Simulation summary

With HSE06 on r2SCAN geometries, we obtain for P63mc GaN containing 1.2×10²¹ cm⁻³ of Sn_N substitutional defects (2.78% of N sites) (neutral dopants on a regular lattice, r2SCAN cell of the dopant-free crystal, SOC off) (remark: not checked against measurements) a calculated mean energy of the third-lowest minority-spin impurity band in the gap (above the valence band edge) of 2.54 eV, a calculated bottom of the third-lowest minority-spin impurity band in the gap (above the valence band edge) of 2.48 eV, a calculated top of the third-lowest minority-spin impurity band in the gap (above the valence band edge) of 2.71 eV, a filling of the third-lowest minority-spin impurity band in the gap of 25 %, a share on Sn of the third-lowest minority-spin impurity band in the gap of 35 % and a share on Sn's neighbors of the third-lowest minority-spin impurity band in the gap of 24 %.